Zr2Ga [I4/mcm] was studied in r²SCAN, where its unit-cell parameter a equals 6.705 angstrom and its unit cell dimension c equals 5.432 angstrom. As measured, it has a = 6.712, c = 5.443 Å (CuAl2 type).
A sheet of MoSeTe [P-3m1] (4 layers) was studied in PET-OMat-S+D3(BJ) (machine-learned potential), where its energy of cleavage equals 0.5 J/m^2.
Within r²SCAN, the (110) surface of ordered SrSe0.5S0.5 [P4/mmm] (6.2 Å thick film) is found to have a specific surface energy of 0.4 J/m^2.
Within revPBE+D3(BJ), the neutral point defect V(P) in Al4PAs2Sb [Pmm2] (32-atom host supercell) is found to have a total magnetization of the cell of 1 μB and a largest atomic spin magnetic moment of 0.338 μB.
Within HSE, the (001) surface of LiScO2 [P41212] (6.6 Å thick film) is found to have an electron affinity of 1.4 eV.
The (0001) surface of hcp Co [P63/mmc] (14.1 Å thick film) was studied in GGA-PBE, where its magnetization M equals 1.6 μB per atom.
Ag2InGaTe4 [I-4] was studied in PW91 (remark: doubtful: it includes the strain energy of another functional's geometry), where its mixing enthalpy with respect to I-42d AgInTe2 and I-42d AgGaTe2 equals 1.403 meV/atom.
Within PW91, the point defect Sn(As) (site 3 of 4) in Ga4AlPAs4 [Cm] (1 out of 12) is found to have a calculated HOMO-LUMO energy gap ΔE_HL of 0.000 eV.
The (001) surface of tetragonal scheelite BiVO4 (8.7 Å thick film) was studied in DFT-LDA, where its calculated minimum direct energy gap equals 1.947 eV.
Within SevenNet-0 (machine-learned potential), the neutral point defect V(Cu) in Cu2InScO4 [P-3m1] (32-atom supercell, referenced to the pure elements) is found to have a formation energy E_f of 0.8 eV.
The (110) surface of zinc-blende GaBi (11.2 Å thick film) was studied in revPBE (remark: doubtful: it includes the strain energy of another functional's geometry), where its specific surface energy equals 0.2 J/m^2.
Rb2PdBiAs [Amm2] was studied in RPBE, where its calculated band-gap energy equals 0.5 eV.
Within GGA-PBEsol, ScAlN2 [C2/m] is found to have a calculated largest spacing between adjacent energy levels near the Fermi level of 0.680 eV and a calculated HOMO-LUMO energy gap ΔE_HL of 0.680 eV.
A nanosheet of HfSSe [C2/m] (number of layers: 1) was studied in DFT-LDA, where its conduction-band effective mass equals 0.33 m0.
The neutral point defect Mg(Zn) in ordered Mg0.6Zn0.4O [C2/m] (30-atom supercell, referenced to the pure elements) was studied in PBE+D3(BJ) (remark: doubtful: it includes the strain energy of another functional's geometry), where its formation energy E_f equals -3.0 eV.
The (001) surface of rock-salt MgS (10.4 Å thick film) was studied in MACE-MPA-0 (machine-learned potential), where its specific surface energy equals 0.4 J/m^2.